We ran r²SCAN+rVV10 on RbCd4As3 (space group P4/mmm) and found that its calculated E$_g$^dir is 0.40 eV.
We ran HSE06 on CsCuO$_2$ (space group No. 63) and found that its calculated E$_g$^dir is 3.34 eV, its mass density is 4.28 g/cm³ and its ΔE vs. competing phases is -34 meV per atom.
We ran r²SCAN+rVV10 on RuTl2Cl6 (space group I4/mmm, no. 139) and found that its calculated E$_g$^dir is 0.41 eV.
When SrPbUO6 (space group P21) (no spin) is calculated with r²SCAN, the calculated E$_g$^dir is 2.22 eV.